{"compound": "bare Pt(111)", "system": "reaction MoO2Cl2 → MoO2Cl* + Cl* at a full inhibitor layer of acetic acid (bound by AcOH → C2H3O2* + ½ H2; 7.2 per nm²), less one molecule per cell,, 1.67 nm² cell", "method": "r²SCAN+rVV10", "remark": "an inhibitor lifts off the surface, over an unknown barrier; includes a rearrangement of the surface; the inhibitors move aside, over an unknown barrier", "Bader charge of the reacting Pt atom at the transition state [e]": 0.11, "Bader charge of the reacting Mo atom at the transition state [e]": 2.62, "Bader charge of the reacting Cl atom at the transition state [e]": -0.42}